Simulation summary

According to r2SCAN+rVV10, the rubidium sodium zinc antimonide RbNaZn2Sb2 (space group No. 164) has an electric field gradient Vzz at Sb of -11.5 ×10²¹ V/m², an asymmetry parameter η of the Sb EFG tensor of 0.00, a magnitude of CQ(Sb) of 151 MHz and a maximum antimony nuclear quadrupole resonance (NQR) frequency of 45.4 MHz. According to r2SCAN+U, Y3CoO6 (space group Cmc21) has a shear modulus of 59.1 GPa, a modulus of elasticity in tension of 156 GPa, a Poisson's ratio of 0.32, a density of 5.28 g cm⁻³, a modulus of hydrostatic compression of 141 GPa and an AU of 0.77. At the r2SCAN+rVV10 level, La5RuTe2 (space group Pbam) shows an electric field gradient Vzz at Ru of 15.8 ×10²¹ V/m², an asymmetry parameter η of the Ru EFG tensor of 0.14, a magnitude of CQ(Ru) of 176 MHz, a maximum ruthenium nuclear quadrupole resonance (NQR) frequency of 52.5 MHz, an electric field gradient Vzz at Te of 1.70 ×10²¹ V/m² and an asymmetry parameter η of the Te EFG tensor of 0.28. At the HSE06 level, the iron titanium oxide FeTiO4 (space group No. 119) shows a calculated single-spin-channel band gap of 2.46 eV. At the r2SCAN+U level, CaFeO(AsO4) (space group No. 19) shows a calculated smallest direct gap of 2.38 eV. At the r2SCAN+U level, the actinium niobium vanadium oxide AcNbVO6 (space group No. 5) shows a μ_0M_s of 0.093 T. According to r2SCAN+rVV10, Cu9In11Se20 (space group I-4) has a V/N of 25.0 A^3/atom. At the r2SCAN shifted to the HSE06 gap + SOC level, Bi3ScS6 (space group P21/m) shows a static index of refraction (electronic only) of 3.41, a high-frequency dielectric constant ε∞ of 11.7, a RI at 589 nm of 4.17, a Δn (long-wavelength limit) of 0.082, a 589 nm birefringence of 0.231 and a direct optical absorption onset E_onset at 1 μm⁻¹ of 1.40 eV.